Ti4H5 [P-42m], neutral Ti vacancy, 36-atom cell, H-rich by PBE -> formation energy 1.56 eV
alpha-quartz silica(0001) surface [P3₁21, #152], 9.2 Å film by PBE -> mean distance to the nearest neighbour 1.608 Å, distance between the film's outermost nuclei 8.460 Å, shortest distance between two atoms 1.533 Å
orthorhombic HfTi₃Si₈ [C222, #21], Zr dopant on a Ti site (site 2 of 2), 1 in 6 by PBEsol -> density of states within about 0.4 eV of the Fermi level 0.330 states/eV per atom
LaAlGe [I41md] by LDA -> formation energy -0.75 eV/atom
trigonal AlBNP(112̄0) surface [P3m1, #156], 7.9 Å film by HSE06@PBE -> calculated smallest direct gap 2.505 eV
ZrSeTe [P3m1], sheet, 2 layers by PBE+D3(BJ) -> cleavage energy 0.48 J/m2
InGaPAs [Pmm2] by PET-MAD-S 1.6+D3(BJ) (machine-learned potential) -> bulk modulus 67 GPa
monoclinic ZrSnS₄ [P2/m, #10], 2D sheet, 1 layer by optB88-vdW (remark: doubtful: it includes the strain energy of another functional's geometry) -> formation energy -1.06 eV/atom
monoclinic MgSiO₃ (magnesium metasilicate) [C2/m, #12] by PBE -> lowest optical phonon at the zone centre (negative if imaginary) 163.6 cm⁻¹
TiCrB [P-62m], Cl substituting for B (next to 6 Cr and 3 Ti), 11.1% Cl by PBE -> lattice constant a 6.125 Å, lattice constant c 3.120 Å, mean distance from the doped site to its 9 nearest neighbours 2.351 Å, change in volume per atom 1.967 %
trigonal NbMo₂(101̄0) surface [P3̄m1, #164], 5.3 Å film by AM05 (remark: doubtful: the cells may differ in a second way, such as a distortion that only some of them made, so their differences needn't come from the stated change) -> work function 3.65 eV
hcp copper, neutral Cu self-interstitial, 36-atom cell by PBE -> largest shift of a host atom 1.230 Å
trigonal HfSeTe [P3m1, #156], 2D sheet, 4 layers by LDA (remark: doubtful) -> work function 5.13 eV
monoclinic Cd₂HgTe₃ [Pm, #6], Zn dopant on a Cd site (site 4 of 4), 1 in 8 by PBEsol -> substitution energy 0.03 eV
monoclinic Na₃AgSb₄Se₇S [Cm, #8] by PW91 (remark: doubtful: it includes the strain energy of another functional's geometry) -> energy of mixing from Ag4Sb4Se7S and Na4Sb4Se7S in the R3m structure 1.793 meV/atom
Mg3ZnO4 [P4/mmm], (110) surface, 6.3 Å film by PBEsol -> electron affinity 2.46 eV